Computed values

scheelite-type barium molybdate, substitutional erbium on the molybdenum site, 1 of 4 replaced; GGA-PBEsol; net μ_spin per cell: 6 Bohr magnetons; largest local magnetic moment (spin contribution): 3.136 Bohr magnetons